First-principles data

| compound | case | theory | remark | result |
|---|---|---|---|---|
| Mn substituting for Al at the (211) twin boundary in θ-CuAl2 | one solute atom per 0.74 nm² | RPBE | not checked against measurements | Rice-Wang strengthening energy per solute atom (positive = strengthening, negative = embrittling), solute left at its as-cleaved site 0.54 eV |
| Te at the Σ9 (221)[1-10] symmetric tilt grain boundary in fcc Ag | one solute atom per 0.76 nm² | DFT (PBEsol) | only its sign in r2SCAN was checked against measurements | Rice-Wang strengthening energy per solute atom (positive = strengthening, negative = embrittling), solute left at its as-cleaved site -1.21 eV |
| hydrogen at the coincidence-lattice interface of rhodium (111) with the tantalum-terminated (0001) face of WC-type TaN | 1 solute per 1.00 nm², 16:13 surface unit cell match, twist angle 13.9°, TaN strain 1.5% and 1.5% | DFT (PBEsol) | the same calculation in r2SCAN missed its lab check; an idealized interface, with no sites tried inside the TaN; the conductor would break within itself first | Rice-Wang change in work of separation per solute atom, solute on the TaN fracture surface (negative if embrittling) -1.25 eV |
| Al-for-Ni substitution at the (101) twin interface in MnP-type NiSi | one impurity atom per 1.01 nm² | r2SCAN meta-GGA | not checked against measurements; the fracture surfaces are metastable | effect of solute on work of separation, per solute atom, Rice-Wang (positive = cohesion-enhancing, negative = embrittling), ground-state solute site on either fracture surface -0.57 eV; change in the Griffith work of interfacial separation due to the solute (most stable site on either fracture surface) -0.09 J m⁻²; segregation energy at the free surface for the solute in its preferred site on either fracture surface, zero at a substitutional site in bulk NiSi (negative = segregates) -2.31 eV |